Calculated properties

KNaSr2Br6 (R3)
functional: PET-OMAD-S (machine-learned potential)
GH: 5.98 GPa
Hill-averaged Young's modulus: 16.16 GPa
elastic stiffness c11: 26.95 GPa
elastic stiffness c12: 15.34 GPa
elastic stiffness c13: 14.71 GPa
elastic stiffness c33: 21.17 GPa

CaLa2Zn(110) slab (P4mm), slab thickness = 10.3 Å
functional: HSE06
work function: 2.8 eV

YTlGeBr6, (11-20) film, about 14 Å thick (on the ordered crystal's own axes), with I for the outermost Br
functional: HSE06
CBM depth below vacuum: 3.0 eV

Ta3Mn(110) slab (P4/mmm), slab thickness = 6.6 Å
functional: PBEsol
γ_surf: 2.9 J m⁻²

Ga2SiSe (I-42d)
functional: r2SCAN
atomic volume: 23 Å3/atom

A15 V3Pd (Pm-3n), Si substituting for Pd, 25% Si
functional: HSE06
density of states N(E) averaged over approximately EF ± 0.4 eV: 0.552 states/eV per atom

FrRbMnF6 (F-43m)
functional: PBEsol
remark: doubtful
me*: 8.27 mₑ

CaCu4Zn4, (101) film, about 11 Å thick (on the ordered crystal's own axes)
functional: r2SCAN
calculated energy gap: 0.0 eV

Na2CdSnBr6 (R3), v_Br^0 (site 2 of 2), calculated in a cell of 30 atoms
functional: r2SCAN
calculated largest energy gap near the Fermi level: 1.945 eV
calculated HOMO-LUMO energy gap ΔEHL: 0.216 eV

Pb2HgF6(110) slab (Immm), slab thickness = 10.0 Å
functional: PBEsol
γ_surf: 0.2 J m⁻²

Ga2NP (Pmc2_1)
functional: r2SCAN
formation energy from the elements: -0.4 eV/atom

Rb2PdI2Br4 (I4/mmm), Cl_Br, substitution level 1/16
functional: MACE-MPA-0 (machine-learned potential)
substitution energy E_sub: -0.3 eV

SrIn2I4 (C2/m), (001) surface, 16.4 Å film
functional: HSE06
VBM depth below vacuum: 5.9 eV

HfTi5N6 (P4/mmm), neutral N vacancy (site 3 of 4), 48-atom cell, from the pure elements
functional: r2SCAN
E_form: 3.1 eV

Ti2Nb2In (C2/m), (010) surface, 11.1 Å film
functional: r2SCAN
γ_surf: 2.0 J m⁻²

Cs2NiP2S6 (P21/c), Ba substituting for Cs, 1 in 8
functional: PBEsol
total magnetic moment per cell: 7 Bohr magnetons
maximum site-projected spin moment: 1.199 Bohr magnetons

InGa2Al3As6 (Pmm2), neutral As vacancy (next to 2 Ga and 2 In), 24-atom cell, from the pure elements
functional: r2SCAN
E_form: 2.9 eV

2H-silicon carbide (P6_3mc)
functional: DSH
calculated largest energy gap near the Fermi level: 3.481 eV
calculated HOMO-LUMO energy gap ΔEHL: 3.481 eV
experimental value: band gap 3.3 eV (2H)

Ir4Ni(100) slab (I4/m), slab thickness = 8.9 Å
functional: vdW-DF3-opt2
remark: doubtful: it includes the strain energy of another functional's geometry
γ_surf: 3.5 J m⁻²

B2 RhIn
functional: LDA
density of states N(E) averaged over approximately EF ± 0.4 eV: 0.488 states/eV per atom

Al2NP (R3m), Sn_P, substitution level 1/7
functional: HSE06+D3(BJ)
remark: doubtful: a hybrid seldom loses a moment, so this one has probably kept a false state from its start
calculated largest energy gap near the Fermi level: 0.301 eV
calculated HOMO-LUMO energy gap ΔEHL: 0.000 eV
total magnetic moment per cell: 0.000 Bohr magnetons
maximum site-projected spin moment: 0.000 Bohr magnetons

Y5TiN6(010) slab (C2/m), slab thickness = 5.0 Å
functional: r2SCAN
average nearest-neighbour interatomic distance: 2.246 Å
extent of the slab's atomic coordinates along the surface normal: 3.265 Å
shortest interatomic distance d_min: 2.110 Å

Sc5CoAg4(110) slab (P4/mmm), slab thickness = 4.6 Å
functional: r2SCAN
average nearest-neighbour interatomic distance: 2.702 Å
extent of the slab's atomic coordinates along the surface normal: 2.467 Å
shortest interatomic distance d_min: 2.484 Å

CuBiS2 (R-3m), (11-20) surface, 6.3 Å film
functional: r2SCAN
VBM depth below vacuum: 5.1 eV

Co5Pt2 (C2/m)
functional: MACE-MPA-0 (machine-learned potential)
remark: without LO-TO splitting
highest-frequency Γ mode without LO–TO splitting: 216 cm-1

CsPtF6(11-20) slab (R-3m), slab thickness = 12.0 Å
functional: r2SCAN
density of states N(E) averaged over approximately EF ± 0.2 eV: 1.757 states/eV per atom

NaLiZnTe2(11-20) slab (P3m1), slab thickness = 13.3 Å
functional: PBEsol
calculated energy gap: 1.6 eV

cadmium sulfide (CdS) (Cm), As_S (site 4 of 6), substitution level 1/24
functional: r2SCAN
substitution energy E_sub: 2.5 eV

TiCl2, Zr substituting for Ti in a sheet, 1 in 12
functional: HSE06
CBM depth below vacuum: 3.0 eV

InAlCl6 (C2)
functional: r²SCAN+rVV10
hole eff. mass (directional harmonic avg.): 2.072 mₑ

Ti5In4Al(101) slab (P4/mmm), slab thickness = 8.7 Å
functional: PBEsol
work function: 3.8 eV

Cs2HfCl4Br2(100) slab (C2/m), slab thickness = 12.7 Å
functional: HSE06
calculated energy gap: 5.1 eV